We ran DFT (r2SCAN) on NaLa2TaO6 (P2_1/c) (ε_biax = -1.6% in the (010) plane) and found that its largest Na–ligand distance in the first coordination shell is 2.360 Å and its (010) out-of-plane strain is 1.508 %.

When K2WOCl5 (I4mm) (on the lattice of Rb2WOCl5) is calculated with HSEsol, the N(E) within ~0.2 eV of E_F is 0.372 states/eV per atom.

We ran DFT-PBEsol on CoPtAl2 (Pmc2_1) and found that its N(E) within ~0.2 eV of E_F is 0.588 states/eV per atom, its Voigt–Reuss–Hill shear modulus is 55.58 GPa, its VRH-averaged elastic modulus E is 150.0 GPa, its Hill-averaged Poisson ratio is 0.349, its aggregate compressional wave velocity V_P is 5.030 km s⁻¹ and its transverse wave speed c_T in a polycrystalline solid is 2.420 km s⁻¹.

We ran SevenNet-l3i5 (machine-learned potential) on La2MgZnN (P4/mmm) and found that its cell volume per atom is 22.8 Å³ per atom.